Relaxed structures from a DFT study of Mn on Al's site in Ga7AlAs8 (F-43m)

They can include metastable forms and reference structures, such as a clean host or a free molecule. Learned potentials proposed many of the starting structures, and made any amorphous part.

A periodic cell (Al7As64Ga56Mn, atomic moments summing to 3.7 μB), relaxed in r2SCAN:
128
Lattice="-11.3396 0 11.3396 0 11.3396 11.3396 -11.3396 11.3396 0" pbc="T T T"
As -1.418 1.415 1.418
As -4.251 4.257 1.413
As -7.082 7.088 1.416
As -9.926 9.913 1.414
Ga -5.668 2.838 2.832
Ga -8.499 5.668 2.834
Ga -11.342 8.503 2.842
Ga -14.174 11.335 2.836
Ga -8.506 11.332 2.83
As -4.247 7.09 4.248
As -9.919 12.755 4.24
As -4.25 1.421 4.252
As -7.079 4.258 4.256
As -1.413 4.256 4.251
As -9.916 7.088 4.253
As -12.739 9.94 4.259
As -7.083 9.922 4.251
Ga -8.501 2.839 5.669
Ga -2.833 2.839 5.67
Ga -11.341 5.676 5.673
Al -5.667 5.68 5.668
Ga -14.165 8.516 5.665
Ga -8.502 8.508 5.673
Ga -17.007 11.338 5.67
Al -11.33 11.355 5.669
As -7.083 1.421 7.087
As -9.92 4.257 7.087
As -4.256 4.259 7.082
As -12.763 7.087 7.092
As -7.085 7.089 7.089
As -1.418 7.09 7.089
As -15.586 9.93 7.093
As -9.925 9.928 7.082
As -4.249 9.922 7.09
As -12.753 12.762 7.086
As -7.082 12.761 7.085
As -9.914 15.594 7.073
Ga -11.34 2.839 8.508
Ga -5.665 2.839 8.506
Ga -8.502 5.672 8.508
Ga -2.835 5.668 8.504
Ga -17.016 8.515 8.511
Ga -11.335 8.501 8.501
Ga -5.671 8.508 8.508
Ga -19.84 11.337 8.504
Ga -14.171 11.348 8.506
Ga -8.499 11.336 8.501
Ga -2.827 11.335 8.51
Ga -11.334 14.178 8.501
As -9.918 1.419 9.918
As -12.744 4.257 9.933
As -7.082 4.256 9.927
As -15.584 7.09 9.91
As -9.92 7.088 9.924
As -4.249 7.091 9.922
As -18.42 9.94 9.937
As -12.756 9.922 9.919
As -7.084 9.928 9.928
As -1.411 9.917 9.929
As -15.59 12.763 9.926
As -9.92 12.758 9.919
As -4.24 12.752 9.926
As -12.754 15.594 9.924
As -7.073 15.591 9.916
As -9.913 18.428 9.916
Ga -14.168 2.838 11.336
Ga -8.506 2.838 11.343
Ga -17.003 5.677 11.33
Al -11.335 5.668 11.34
Ga -5.669 5.678 11.347
Ga -19.835 8.505 11.336
Ga -14.175 8.502 11.339
Ga -8.499 8.5 11.342
Ga -22.674 11.342 11.34
Ga -11.338 11.337 11.337
Al -17.01 11.355 11.345
Al -5.669 11.352 11.334
Ga -14.176 14.178 11.345
Ga -8.501 14.177 11.335
Al -11.337 17.003 11.338
Ga -14.177 19.845 11.347
As -9.928 4.255 12.749
As -15.593 9.931 12.749
As -4.256 9.941 12.742
As -12.751 7.088 12.754
As -7.089 7.087 12.768
As -9.921 9.924 12.756
As -18.435 12.755 12.757
As -12.756 12.759 12.757
As -7.087 12.761 12.754
As -15.603 15.592 12.767
As -9.923 15.596 12.755
As -12.759 18.425 12.763
Ga -11.335 2.837 14.168
Ga -14.17 5.672 14.17
Ga -17.002 8.509 14.17
Ga -11.336 8.501 14.177
Ga -5.66 8.517 14.169
Ga -14.175 11.337 14.177
Ga -8.505 11.346 14.173
Ga -17.036 14.169 14.185
Ga -11.341 14.177 14.177
Ga -19.837 16.975 14.181
Ga -14.191 17.002 14.196
As -9.911 7.088 15.589
As -12.75 9.928 15.594
As -7.089 9.931 15.589
As -15.591 12.764 15.594
As -9.92 12.764 15.592
As -18.427 15.593 15.591
As -12.76 15.592 15.606
As -15.584 18.481 15.589
Ga -11.335 5.678 17.006
Ga -14.171 8.509 17.006
Ga -8.509 8.517 17.018
Ga -17.006 11.339 17.009
Al -11.342 11.353 17.007
Ga -19.834 14.168 16.983
Ga -14.18 14.169 17.039
Mn -17.006 17.027 17.005
As -9.936 9.941 18.423
As -12.751 12.752 18.436
As -15.589 15.597 18.43
As -18.424 18.477 18.429
Ga -11.333 8.507 19.841
Ga -16.979 14.167 19.838
Ga -19.821 17.004 19.824
Ga -14.175 16.975 19.84

A periodic cell (Al7As64Ga56Mn, charge -1, atomic moments summing to 4.4 μB), relaxed in r2SCAN:
128
Lattice="-11.3396 0 11.3396 0 11.3396 11.3396 -11.3396 11.3396 0" pbc="T T T"
Ga 0 0.001 0
As -1.417 1.419 1.418
As -4.251 4.252 1.413
As -7.088 7.089 1.412
As -9.921 9.923 1.419
Ga -5.668 2.835 2.834
Ga -8.505 5.672 2.834
As -4.252 1.413 4.253
As -7.086 4.255 4.253
As -1.413 4.252 4.252
As -9.927 7.088 4.252
As -4.254 7.088 4.254
As -12.747 9.934 4.256
As -7.088 9.928 4.251
As -9.932 12.749 4.258
Ga -8.505 2.834 5.671
Ga -2.834 2.835 5.669
Al -5.669 5.67 5.669
Ga -8.505 8.506 5.668
Al -11.339 11.34 5.67
As -7.087 1.413 7.088
As -9.926 4.252 7.088
As -4.252 4.254 7.087
As -12.767 7.086 7.086
As -7.085 7.087 7.085
As -1.412 7.089 7.088
As -15.593 9.911 7.087
As -9.922 9.923 7.087
As -4.25 9.928 7.089
As -12.756 12.757 7.086
As -7.086 12.766 7.086
As -9.911 15.593 7.088
Ga -5.67 2.834 8.505
Ga -8.505 5.669 8.505
Ga -2.833 5.672 8.506
Ga -11.343 8.499 8.498
Ga -5.668 8.506 8.506
Ga -14.18 11.336 8.498
Ga -8.498 11.342 8.499
Ga -11.336 14.18 8.499
As -9.922 1.419 9.923
As -12.747 4.257 9.932
As -7.088 4.252 9.927
As -15.593 7.086 9.911
As -9.922 7.087 9.923
As -4.252 7.088 9.928
As -18.424 9.934 9.933
As -12.758 9.921 9.921
As -7.086 9.923 9.923
As -1.418 9.923 9.922
As -4.258 12.749 9.932
As -15.592 12.757 9.923
As -9.921 12.758 9.922
As -12.756 15.594 9.923
As -7.087 15.594 9.912
As -9.933 18.424 9.934
Al -11.339 5.671 11.339
Ga -14.18 8.499 11.336
Ga -8.498 8.498 11.344
Al -17.009 11.341 11.34
Ga -11.339 11.339 11.34
Al -5.67 11.34 11.339
Ga -19.847 14.172 11.346
Ga -14.179 14.18 11.343
Ga -8.499 14.18 11.337
Al -11.34 17.01 11.34
Ga -14.171 19.848 11.346
Ga -17.008 17.009 11.351
As -9.932 4.257 12.747
As -4.255 9.934 12.747
As -18.422 12.749 12.747
As -12.747 18.424 12.747
As -12.756 7.087 12.756
As -7.085 7.086 12.768
As -15.592 9.923 12.756
As -9.92 9.921 12.759
As -12.757 12.757 12.758
As -7.085 12.757 12.756
As -15.591 15.593 12.769
As -9.922 15.594 12.757
Ga -14.173 5.67 14.174
Ga -17.01 8.507 14.173
Ga -11.335 8.498 14.181
Ga -19.847 11.348 14.172
Ga -14.18 11.343 14.18
Ga -8.497 11.336 14.181
Ga -22.672 14.172 14.171
Ga -17.038 14.179 14.18
Ga -11.342 14.18 14.18
Ga -19.839 16.98 14.179
Ga -14.177 17.039 14.179
Ga -16.979 19.841 14.178
Ga -11.346 19.848 14.172
Ga -14.171 22.674 14.171
As -9.911 7.086 15.594
As -12.756 9.924 15.592
As -7.086 9.911 15.594
As -15.593 12.767 15.593
As -9.923 12.757 15.593
As -18.441 15.578 15.579
As -12.767 15.593 15.592
As -15.576 18.443 15.577
Ga -14.172 8.507 17.011
Ga -17.009 11.35 17.009
Al -11.34 11.341 17.009
Ga -19.839 14.179 16.982
Ga -14.179 14.18 17.038
Ga -22.668 17.009 17.01
Mn -17.01 17.015 17.009
Ga -11.35 17.009 17.009
Ga -19.841 19.841 17.04
Ga -14.177 19.841 16.98
Ga -17.009 22.668 17.01
As -9.933 9.934 18.425
As -12.747 12.749 18.422
As -15.578 15.579 18.441
As -18.443 18.443 18.443
Ga -14.171 11.348 19.848
Ga -16.981 14.18 19.839
Ga -11.346 14.172 19.848
Ga -19.841 17.04 19.842
Ga -14.179 16.98 19.839
Ga -22.673 19.848 19.848
Ga -17.04 19.841 19.842
Ga -19.848 22.675 19.848
Ga -14.171 14.172 22.673
Ga -17.009 17.01 22.669
Ga -19.847 19.848 22.673

A periodic cell (Al3As32Ga28Mn, net moment 4 μB), relaxed in HSE06:
64
Lattice="0 11.3396 0 -11.3396 0 0 0 0 11.3396" pbc="T T T"
Al -0.003 5.674 0.006
Al -5.662 11.333 0.006
As -7.087 1.417 1.411
As -1.414 1.421 1.413
As -9.917 4.248 1.412
As -4.242 4.264 1.416
As -7.071 7.093 1.415
As -1.41 7.089 1.404
As -9.916 9.922 1.412
As -4.247 9.925 1.403
Ga -8.495 0.001 2.837
Ga -11.333 2.841 2.837
Ga -5.646 2.837 2.834
Ga -8.497 5.692 2.835
Ga -2.83 5.703 2.838
Ga -11.337 8.507 2.827
Ga -5.633 8.507 2.838
Ga -2.827 11.336 2.826
As -9.934 1.401 4.246
As -7.126 4.207 4.224
As -1.422 4.253 4.245
As -4.252 7.084 4.243
As -7.081 9.915 4.246
As -1.407 9.927 4.24
As -4.24 1.41 4.251
As -9.924 7.094 4.254
Ga -2.832 8.504 5.634
Ga -5.669 -0.001 5.666
Ga -8.518 2.818 5.665
Ga -2.801 2.813 5.682
Ga -11.337 5.665 5.665
Mn -5.685 5.651 5.695
Ga -8.522 8.536 5.683
Al -0.004 11.332 5.664
As -7.08 1.42 7.086
As -1.393 1.397 7.094
As -4.224 4.192 7.083
As -9.914 4.257 7.087
As -7.141 7.112 7.084
As -1.421 7.088 7.074
As -9.938 9.944 7.094
As -4.248 9.913 7.075
Ga -8.498 0.007 8.502
Ga -2.835 0.001 8.502
Ga -11.329 2.84 8.501
Ga -5.64 2.824 8.508
Ga -8.511 5.698 8.509
Ga -2.832 5.665 8.487
Ga -11.335 8.501 8.502
Ga -5.675 8.505 8.488
As -9.918 1.42 9.923
As -4.252 1.398 9.938
As -1.412 4.249 9.919
As -7.08 4.256 9.901
As -9.938 7.083 9.938
As -4.256 7.081 9.905
As -7.087 9.924 9.921
As -1.416 9.92 9.914
Ga -11.335 0.002 11.337
Ga -8.488 2.848 11.329
Ga -2.835 2.838 11.335
Ga -5.669 5.666 11.332
Ga -8.498 8.501 11.336
Ga -2.832 8.504 11.329

A periodic cell (Al3As32Ga28Mn, charge -1, net moment 5 μB), relaxed in HSE06:
64
Lattice="0 11.3396 0 -11.3396 0 0 0 0 11.3396" pbc="T T T"
Al -0.005 5.668 0.003
Al -5.668 11.332 0.003
As -7.087 1.406 1.396
As -1.413 1.419 1.417
As -9.93 4.249 1.397
As -4.249 4.252 1.421
As -7.084 7.088 1.422
As -1.408 7.088 1.406
As -9.915 9.922 1.417
As -4.247 9.928 1.406
Ga -8.497 0.002 2.838
Ga -2.835 0.002 2.834
Ga -11.335 2.838 2.837
Ga -5.692 2.83 2.824
Ga -8.506 5.644 2.824
Ga -2.837 5.7 2.835
Ga -11.334 8.501 2.833
Ga -5.635 8.499 2.835
As -4.25 1.426 4.25
As -7.112 4.224 4.21
As -1.423 4.253 4.249
As -9.91 7.087 4.25
As -4.238 7.098 4.237
As -7.082 9.913 4.249
As -1.406 9.929 4.246
As -9.938 1.397 4.253
Ga -8.503 2.833 5.629
Ga -2.836 8.499 5.634
Ga -5.666 -0.001 5.665
Ga -2.825 2.83 5.692
Ga -11.336 5.67 5.665
Mn -5.685 5.651 5.685
Ga -8.505 8.511 5.692
Al -0.004 11.332 5.668
As -7.08 1.43 7.076
As -1.398 1.406 7.088
As -4.21 4.224 7.113
As -9.905 4.257 7.077
As -7.112 7.125 7.112
As -1.42 7.087 7.081
As -9.931 9.938 7.087
As -4.249 9.913 7.08
Ga -8.493 0.009 8.493
Ga -2.839 0.001 8.497
Ga -11.326 2.843 8.493
Ga -5.632 2.832 8.5
Ga -2.824 5.645 8.504
Ga -8.502 5.703 8.501
Ga -11.335 8.498 8.499
Ga -5.691 8.511 8.504
As -9.918 1.417 9.917
As -4.255 1.4 9.937
As -1.4 4.248 9.929
As -7.077 4.258 9.905
As -9.936 7.079 9.937
As -4.251 7.085 9.91
As -7.088 9.937 9.93
As -1.417 9.921 9.913
Ga -8.493 2.843 11.324
Ga -2.836 2.836 11.336
Ga -5.667 5.67 11.337
Ga -8.5 8.499 11.335
Ga -2.834 8.501 11.332
Ga -11.337 11.337 11.336

A periodic cell (Al3As32Ga28Mn, charge +4), relaxed in HSE06:
64
Lattice="0 11.3396 0 -11.3396 0 0 0 0 11.3396" pbc="T T T"
As -7.08 1.421 1.428
As -1.416 1.413 1.414
As -4.253 4.238 1.416
As -9.915 4.256 1.428
As -7.098 7.082 1.415
As -1.434 7.083 1.432
As -9.923 9.92 1.415
As -4.253 9.902 1.432
Ga -8.494 0.011 2.817
Ga -2.825 0.013 2.825
Ga -11.325 2.842 2.817
Ga -5.672 2.854 2.845
Ga -8.482 5.664 2.845
Ga -2.837 5.682 2.835
Ga -11.323 8.511 2.825
Ga -5.654 8.499 2.835
As -9.925 1.411 4.254
As -4.254 1.415 4.253
As -1.417 4.239 4.251
As -7.032 4.304 4.305
As -4.329 7.007 4.329
As -9.92 7.082 4.252
As -7.097 9.919 4.251
As -1.433 9.903 4.251
Ga -5.648 0.003 5.649
Ga -8.483 2.853 5.64
Ga -11.333 5.688 5.649
Al -11.332 0.004 5.674
Ga -2.843 2.853 5.671
Mn -5.684 5.651 5.684
Ga -8.482 8.493 5.671
Ga -2.836 8.499 5.654
As -4.304 4.304 7.029
As -7.032 7.032 7.029
As -7.099 1.407 7.097
As -1.429 1.42 7.079
As -9.93 4.237 7.097
As -1.416 7.083 7.097
As -9.915 9.907 7.079
As -4.252 9.919 7.097
Ga -8.502 0.002 8.502
Ga -2.818 0.012 8.494
Ga -11.334 2.833 8.502
Ga -5.641 2.855 8.481
Ga -8.481 5.695 8.48
Ga -2.843 5.663 8.481
Ga -11.324 8.518 8.495
Ga -5.673 8.492 8.481
As -9.926 1.409 9.926
As -4.256 1.412 9.923
As -7.1 4.236 9.928
As -1.428 4.256 9.914
As -9.924 7.079 9.923
As -4.254 7.082 9.917
As -7.08 9.908 9.914
As -1.416 9.92 9.922
Ga -11.334 0.001 11.334
Al -5.675 0.005 11.332
Ga -8.502 2.834 11.335
Ga -2.818 2.842 11.323
Al -11.331 5.66 11.332
Ga -5.648 5.688 11.331
Ga -8.494 8.518 11.323
Ga -2.826 8.51 11.322

A periodic cell (Al3As32Ga28Mn, charge +2, net moment 2 μB), relaxed in HSE06:
64
Lattice="0 11.3396 0 -11.3396 0 0 0 0 11.3396" pbc="T T T"
Ga -5.654 5.682 -0.001
Al 0 5.672 0.003
Al -5.664 11.336 0.003
As -7.091 1.423 1.415
As -1.409 1.415 1.416
As -9.913 4.245 1.415
As -4.242 4.257 1.416
As -7.078 7.094 1.417
As -1.406 7.095 1.401
As -9.921 9.926 1.415
As -4.241 9.929 1.402
Ga -8.495 0.005 2.829
Ga -2.823 0.008 2.824
Ga -11.33 2.841 2.829
Ga -5.639 2.832 2.826
Ga -8.504 5.697 2.827
Ga -2.811 5.71 2.83
Ga -11.328 8.513 2.823
Ga -5.626 8.525 2.83
As -9.941 1.395 4.244
As -1.411 4.257 4.241
As -7.079 9.925 4.241
As -1.41 9.926 4.235
As -4.251 1.406 4.252
As -7.136 4.199 4.254
As -9.93 7.085 4.252
As -4.254 7.082 4.25
Ga -2.813 2.828 5.635
Ga -8.508 8.522 5.635
Ga -2.816 8.519 5.639
Ga -8.531 2.804 5.685
Ga -11.337 5.676 5.673
Mn -5.683 5.653 5.677
Ga -5.66 11.338 5.673
Al 0 11.336 5.661
As -7.091 1.404 7.088
As -1.418 1.412 7.09
As -9.932 4.244 7.088
As -4.239 4.197 7.109
As -7.139 7.097 7.109
As -1.42 7.091 7.072
As -9.923 9.918 7.09
As -4.245 9.915 7.073
Ga -8.5 -0.001 8.503
Ga -11.337 2.836 8.503
Ga -5.654 2.812 8.524
Ga -8.524 5.682 8.524
Ga -2.827 5.683 8.491
Ga -11.337 8.507 8.498
Ga -5.652 8.509 8.491
Ga -2.829 11.338 8.498
As -9.926 1.41 9.917
As -4.245 1.395 9.937
As -7.094 4.243 9.914
As -1.417 4.245 9.922
As -9.941 7.091 9.937
As -4.25 7.085 9.918
As -7.09 9.919 9.921
As -1.411 9.924 9.913
Ga -11.335 0.001 11.333
Ga -8.503 2.833 11.331
Ga -2.824 2.833 11.335
Ga -8.502 8.512 11.335
Ga -2.818 8.518 11.333

A periodic cell (Al3As32Ga28Mn, charge -2, net moment 2 μB), relaxed in HSE06:
64
Lattice="0 11.3396 0 -11.3396 0 0 0 0 11.3396" pbc="T T T"
Al -5.669 0.003 0.011
Ga -2.837 2.836 -0.001
Al -11.333 5.667 0.012
As -7.081 1.426 1.411
As -1.414 1.413 1.413
As -9.909 4.253 1.411
As -4.251 4.254 1.421
As -7.083 7.086 1.421
As -1.415 7.081 1.404
As -9.921 9.922 1.416
As -4.254 9.923 1.404
Ga -8.497 0.005 2.834
Ga -11.333 2.839 2.832
Ga -5.626 8.484 2.85
Ga -0.001 8.495 2.832
Ga -2.84 11.335 2.832
Ga -5.711 2.867 2.867
Ga -8.469 5.625 2.866
Ga -2.851 5.708 2.851
As -4.252 1.418 4.248
As -9.917 7.085 4.248
As -7.085 9.917 4.249
As -1.414 9.921 4.25
As -9.926 1.412 4.254
As -1.418 4.25 4.251
As -7.034 4.303 4.311
As -4.271 7.064 4.267
Ga -8.476 2.86 5.621
Ga -2.855 8.479 5.629
Ga -2.836 2.83 5.695
Mn -5.655 5.679 5.711
Ga 0 5.671 5.671
Ga -8.505 8.5 5.696
Ga -5.667 11.335 5.671
Al 0 11.335 5.659
As -4.259 4.246 7.036
As -7.089 7.075 7.035
As -7.082 1.429 7.082
As -1.396 1.406 7.079
As -9.908 4.254 7.081
As -1.431 7.083 7.09
As -9.93 9.939 7.08
As -4.253 9.904 7.089
Ga -8.492 0.005 8.497
Ga -2.841 0 8.492
Ga -11.331 2.844 8.497
Ga -5.609 2.847 8.476
Ga -2.855 5.605 8.478
Ga -8.488 5.725 8.475
Ga -11.336 8.497 8.494
Ga -5.731 8.48 8.477
As -9.914 1.422 9.919
As -4.254 1.399 9.936
As -7.075 4.26 9.885
As -1.399 4.256 9.937
As -9.937 7.08 9.934
As -4.256 7.08 9.894
As -7.081 9.936 9.936
As -1.423 9.915 9.911
Ga -8.484 2.851 11.32
Ga -5.668 5.668 11.33
Ga -8.502 8.498 11.337
Ga -2.845 8.492 11.323
Ga -11.337 11.335 11.329

A periodic cell (Al3As32Ga28Mn, charge +1, net moment 3 μB), relaxed in HSE06:
64
Lattice="0 11.3396 0 -11.3396 0 0 0 0 11.3396" pbc="T T T"
Al -0.004 5.679 0.003
Ga -2.824 8.511 -0.001
Al -5.657 11.332 0.002
As -7.09 1.414 1.412
As -1.414 1.419 1.413
As -9.921 4.246 1.412
As -4.241 4.263 1.416
As -7.073 7.093 1.415
As -1.406 7.092 1.406
As -9.918 9.921 1.413
As -4.244 9.929 1.406
Ga -8.5 0.002 2.832
Ga -11.333 2.836 2.832
Ga -5.643 2.835 2.821
Ga -8.501 5.692 2.821
Ga -2.829 5.702 2.828
Ga -5.635 8.507 2.827
Ga 0.001 8.511 2.824
Ga -2.824 11.336 2.824
As -9.934 1.401 4.247
As -4.25 1.408 4.25
As -7.122 4.213 4.237
As -1.417 4.263 4.24
As -7.072 9.919 4.24
As -1.407 9.928 4.244
As -9.928 7.085 4.25
As -4.258 7.078 4.255
Ga -2.823 2.837 5.642
Ga -8.499 8.512 5.642
Ga -2.829 8.506 5.634
Ga -5.672 0 5.671
Ga -8.52 2.816 5.665
Ga -11.336 5.664 5.671
Mn -5.685 5.651 5.682
Al -0.003 11.332 5.657
As -7.087 1.418 7.086
As -1.415 1.415 7.088
As -9.918 4.249 7.086
As -4.241 4.216 7.124
As -7.12 7.095 7.123
As -1.417 7.094 7.071
As -9.92 9.921 7.089
As -4.241 9.919 7.071
Ga -8.498 0.002 8.497
Ga -2.833 0.002 8.499
Ga -11.334 2.837 8.497
Ga -5.667 2.816 8.521
Ga -8.52 5.67 8.521
Ga -2.821 5.694 8.501
Ga -11.334 8.502 8.499
Ga -5.642 8.515 8.501
As -9.92 1.416 9.918
As -4.249 1.401 9.934
As -7.087 4.25 9.919
As -1.413 4.245 9.919
As -9.934 7.087 9.934
As -4.25 7.085 9.928
As -7.09 9.922 9.92
As -1.414 9.921 9.916
Ga -11.333 0.003 11.333
Ga -8.498 2.837 11.334
Ga -2.833 2.836 11.333
Ga -5.671 5.664 11.336
Ga -8.5 8.503 11.334

A periodic cell (Al3As32Ga28Mn, charge +3, net moment 1 μB), relaxed in HSE06:
64
Lattice="0 11.3396 0 -11.3396 0 0 0 0 11.3396" pbc="T T T"
As -7.084 1.42 1.413
As -1.405 1.414 1.405
As -9.911 4.247 1.411
As -4.236 4.257 1.409
As -7.074 7.097 1.411
As -1.398 7.101 1.395
As -9.919 9.927 1.403
As -4.232 9.933 1.395
Ga -8.493 0.003 2.812
Ga -2.813 0.012 2.812
Ga -11.329 2.839 2.812
Ga -5.633 2.836 2.816
Ga -8.496 5.698 2.816
Ga -2.805 5.715 2.805
Ga -11.319 8.519 2.812
Ga -5.616 8.526 2.806
As -9.94 1.392 4.23
As -4.243 1.411 4.242
As -7.13 4.202 4.237
As -1.409 4.258 4.233
As -9.92 7.089 4.242
As -4.246 7.082 4.248
As -7.075 9.923 4.232
As -1.398 9.933 4.231
Ga -2.815 2.836 5.631
Ga -11.334 5.686 5.647
Ga -8.496 8.517 5.632
Ga -2.806 8.527 5.619
Ga -5.646 11.336 5.647
Al -11.33 0.001 5.661
Ga -8.527 2.805 5.654
Mn -5.676 5.657 5.672
As -7.09 1.403 7.086
As -1.414 1.419 7.082
As -9.928 4.241 7.087
As -4.237 4.203 7.128
As -7.13 7.093 7.128
As -1.41 7.098 7.072
As -9.912 9.918 7.082
As -4.234 9.923 7.074
Ga -8.5 0.003 8.5
Ga -2.813 0.003 8.493
Ga -11.328 2.831 8.5
Ga -5.655 2.806 8.524
Ga -8.528 5.678 8.526
Ga -2.815 5.698 8.494
Ga -11.33 8.518 8.492
Ga -5.635 8.516 8.493
As -9.92 1.412 9.919
As -4.232 1.393 9.938
As -7.088 4.244 9.925
As -1.415 4.246 9.91
As -9.94 7.101 9.939
As -4.246 7.087 9.916
As -7.085 9.917 9.911
As -1.405 9.926 9.915
Ga -11.331 0.002 11.328
Al -5.664 0.002 11.328
Ga -8.498 2.832 11.327
Ga -2.814 2.839 11.33
Al -11.331 5.668 11.329
Ga -5.646 5.687 11.334
Ga -8.493 8.518 11.33
Ga -2.814 8.518 11.316

A periodic cell (Al3As32Ga28Mn, charge +4, net moment 4 μB), relaxed in HSE06:
64
Lattice="0 11.3396 0 -11.3396 0 0 0 0 11.3396" pbc="T T T"
Al 0.001 5.672 0.003
Al -5.663 11.337 0.003
As -7.09 1.417 1.419
As -1.41 1.42 1.417
As -9.918 4.245 1.419
As -4.246 4.254 1.422
As -7.082 7.089 1.423
As -1.409 7.095 1.406
As -9.916 9.925 1.416
As -4.241 9.926 1.406
Ga -8.487 0.011 2.833
Ga -2.819 0.014 2.82
Ga -11.325 2.849 2.833
Ga -5.642 2.834 2.826
Ga -8.501 5.693 2.827
Ga -2.811 5.724 2.824
Ga -11.322 8.517 2.82
Ga -5.612 8.525 2.825
As -4.254 1.404 4.25
As -7.141 4.194 4.248
As -1.423 4.258 4.244
As -9.932 7.083 4.25
As -4.246 7.089 4.245
As -7.077 9.913 4.243
As -1.413 9.923 4.233
As -9.941 1.395 4.252
Ga -2.818 2.831 5.636
Ga -8.504 8.518 5.637
Ga -2.811 8.524 5.629
Ga -5.655 0.005 5.668
Ga -8.523 2.813 5.682
Ga -11.331 5.681 5.667
Mn -5.676 5.66 5.67
Al -11.337 11.338 5.662
As -7.098 1.399 7.097
As -1.427 1.409 7.088
As -9.937 4.238 7.098
As -4.235 4.193 7.117
As -7.142 7.101 7.117
As -1.428 7.083 7.074
As -9.927 9.909 7.088
As -4.252 9.907 7.075
Ga -2.831 0.003 8.493
Ga -5.648 2.821 8.518
Ga -0.001 2.834 8.503
Ga -8.515 5.689 8.518
Ga -2.828 5.68 8.492
Ga -11.333 8.504 8.493
Ga -5.656 8.508 8.492
Ga -8.501 11.335 8.502
As -9.924 1.411 9.922
As -4.255 1.394 9.936
As -7.098 4.238 9.918
As -1.42 4.245 9.925
As -9.943 7.081 9.936
As -4.253 7.083 9.919
As -7.092 9.916 9.926
As -1.418 9.917 9.912
Ga -11.332 0.004 11.328
Ga -8.498 2.838 11.336
Ga -2.825 2.84 11.329
Ga -5.648 5.688 11.338
Ga -8.496 8.51 11.33
Ga -2.82 8.517 11.331

A periodic cell (Al3As32Ga28Mn, charge +2, net moment 4 μB), relaxed in HSE06:
64
Lattice="0 11.3396 0 -11.3396 0 0 0 0 11.3396" pbc="T T T"
Ga -5.662 5.673 0.001
Al -0.003 5.679 0.006
Ga -2.823 8.512 0.001
Al -5.657 11.333 0.006
As -7.094 1.41 1.408
As -1.418 1.417 1.412
As -9.925 4.242 1.408
As -4.245 4.259 1.416
As -7.077 7.09 1.416
As -1.409 7.091 1.404
As -9.92 9.917 1.412
As -4.245 9.927 1.404
Ga -8.494 0.006 2.838
Ga -2.825 0.003 2.829
Ga -11.329 2.842 2.839
Ga -5.649 2.838 2.821
Ga -8.498 5.687 2.822
Ga -2.823 5.713 2.832
Ga -11.333 8.511 2.829
Ga -5.623 8.512 2.832
As -9.938 1.397 4.248
As -4.257 1.41 4.247
As -7.128 4.207 4.229
As -1.423 4.26 4.239
As -9.925 7.079 4.246
As -4.256 7.08 4.246
As -7.075 9.913 4.24
As -1.411 9.925 4.238
Ga -2.825 2.842 5.646
Ga -8.494 8.51 5.646
Ga -2.826 8.51 5.632
Ga -5.664 0.005 5.675
Ga -8.513 2.823 5.666
Ga -11.331 5.672 5.674
Mn -5.683 5.653 5.681
Al -0.003 11.333 5.658
As -7.089 1.415 7.081
As -1.418 1.413 7.085
As -9.921 4.247 7.082
As -4.239 4.208 7.129
As -7.127 7.097 7.13
As -1.424 7.089 7.069
As -9.923 9.918 7.085
As -4.246 9.912 7.069
Ga -8.493 0.003 8.497
Ga -2.831 0.006 8.499
Ga -11.333 2.842 8.497
Ga -5.66 2.821 8.525
Ga -8.515 5.676 8.525
Ga -2.821 5.691 8.502
Ga -11.33 8.505 8.499
Ga -5.645 8.515 8.502
As -9.923 1.412 9.911
As -4.254 1.396 9.932
As -7.09 4.246 9.918
As -1.415 4.244 9.918
As -9.939 7.082 9.932
As -4.253 7.083 9.921
As -7.091 9.921 9.918
As -1.418 9.917 9.912
Ga -11.329 0.007 11.335
Ga -8.497 2.838 11.336
Ga -2.83 2.842 11.335
Ga -8.494 8.506 11.335

A periodic cell (Al3As32Ga28Mn, charge -2, net moment 4 μB), relaxed in HSE06:
64
Lattice="0 11.3396 0 -11.3396 0 0 0 0 11.3396" pbc="T T T"
Ga -2.838 2.829 0.003
Al -0.001 5.668 0
Ga -8.506 8.498 0.003
Al -5.667 11.335 0
As -7.089 1.405 1.4
As -1.41 1.419 1.41
As -9.931 4.247 1.401
As -4.246 4.255 1.415
As -7.08 7.091 1.415
As -1.403 7.09 1.403
As -9.916 9.926 1.41
As -4.245 9.933 1.403
Ga -2.833 0.002 2.833
Ga -5.689 2.828 2.825
Ga -0.004 2.83 2.837
Ga -8.507 5.647 2.825
Ga -2.833 5.691 2.831
Ga -11.333 8.503 2.832
Ga -5.644 8.503 2.831
Ga -8.506 11.332 2.837
As -9.935 1.401 4.247
As -4.246 1.423 4.246
As -7.114 4.221 4.215
As -1.416 4.256 4.245
As -9.913 7.09 4.246
As -4.224 7.111 4.224
As -7.08 9.92 4.244
As -1.403 9.932 4.245
Ga -8.509 2.826 5.643
Ga -2.832 8.504 5.644
Ga -2.825 2.828 5.688
Mn -5.67 5.665 5.669
Ga 0.001 5.667 5.667
Ga -8.507 8.51 5.688
Ga -5.669 11.336 5.667
Al -0.001 11.335 5.667
As -7.079 1.425 7.078
As -1.401 1.405 7.089
As -4.214 4.222 7.113
As -9.91 4.257 7.078
As -7.114 7.121 7.114
As -1.415 7.09 7.079
As -9.931 9.935 7.088
As -4.247 9.921 7.079
Ga -8.498 0.005 8.498
Ga -11.33 2.838 8.498
Ga -5.644 2.827 8.507
Ga -2.826 5.647 8.507
Ga -8.509 5.691 8.508
Ga -5.689 8.51 8.507
Ga -0.004 8.497 8.505
Ga -2.838 11.332 8.505
As -9.916 1.419 9.916
As -4.248 1.402 9.933
As -1.402 4.247 9.931
As -7.078 4.257 9.909
As -9.934 7.088 9.933
As -4.246 7.09 9.914
As -7.088 9.934 9.931
As -1.41 9.926 9.915
Ga -8.498 2.838 11.329
Ga -5.669 5.667 11.338
Ga -2.832 8.504 11.333
Ga 0.001 11.336 11.338
